Computed values

Experiment gives NaY(SeO3)2 (Pna21) a density of 4.132 g/cm³ (single crystal, calculated from X-ray cell, X-ray diffraction). Within r²SCAN+rVV10, NaY(SeO3)2 [Pna21] is found to have a volumetric mass density of 4.26 g cm⁻³, a formation energy with respect to competing phases of -12 meV/atom and an atomization energy per atom of 4.75 eV per atom.